Simulation summary

Within r2SCAN, Pd4AgSe (space group No. 11) is found to have an average interband ε₂ between 800 and 2500 nm of 40. PuTc2Ge2C (space group No. 123) was studied in r2SCAN, where its average interband ε₂ between 800 and 2500 nm equals 34. Within r2SCAN, Zr2TaC2 (space group C2/c) is found to have an average interband ε₂ between 800 and 2500 nm of 25. BaZnAs2 (space group Cmcm) was studied in r2SCAN+rVV10, where its average interband ε₂ between 800 and 2500 nm equals 5.1. Within r2SCAN, Mn6NiRh (space group P4/mmm) is found to have an average interband ε₂ between 800 and 2500 nm of 26. Within r2SCAN, Hf2Rh2Sn (space group No. 127) is found to have an average interband ε₂ between 800 and 2500 nm of 45. Within r2SCAN+rVV10, La4SiTe3 (space group No. 139) is found to have an average interband ε₂ between 800 and 2500 nm of 5.4. Within r2SCAN, PuNi5 (space group No. 191) is found to have an average interband ε₂ between 800 and 2500 nm of 51. InSn2Se3 (space group No. 139) was studied in r2SCAN+rVV10, where its average interband ε₂ between 800 and 2500 nm equals 20. Within r2SCAN, SrGaSn (space group No. 194) is found to have an average interband ε₂ between 800 and 2500 nm of 13. Within r2SCAN, Hf3Pd2N (space group Cmmm) is found to have an average interband ε₂ between 800 and 2500 nm of 29. Within r2SCAN, LaNbIr2Al (space group I-4m2) is found to have an average interband ε₂ between 800 and 2500 nm of 33. Mg8Ga3Sn2 (space group No. 65) was studied in r2SCAN, where its average interband ε₂ between 800 and 2500 nm equals 26. Within r2SCAN, Pd3Ga2Al8 (space group Cmmm) is found to have an average interband ε₂ between 800 and 2500 nm of 43. Zr2Se3 (space group No. 15) was studied in r2SCAN, where its average interband ε₂ between 800 and 2500 nm equals 14. Within r2SCAN, Zr3Ti2Zn3 (space group Immm) is found to have an average interband ε₂ between 800 and 2500 nm of 37.